First-principles data

Ti2Ru4NiAl3 [P4mm]
functional: PET-OMat-S (machine-learned potential)
Voigt–Reuss–Hill shear modulus: 97.76 GPa
polycrystalline Young's modulus (Hill): 250.1 GPa
single-crystal elastic constant C11: 324.8 GPa
single-crystal elastic constant C12: 127.2 GPa
single-crystal elastic constant C13: 112.3 GPa
single-crystal elastic constant C33: 345.1 GPa

InGa2AlAsSb3 [Cm]
functional: PBE0
remark: doubtful: it includes the strain energy of another functional's geometry
enthalpy of mixing ΔH_mix from the Cm end members Ga3AlAsSb3 and In3AlAsSb3: -11.46 meV atom⁻¹

Cs2NaAsCl6 [Fm-3m]
functional: r²SCAN
Γ-point frequency of the computational cell's topmost phonon branch: 275.0 cm⁻¹

cubic magnesium fluorozirconate
functional: DFT-LDA
volume per atom: 15.3 Å3/atom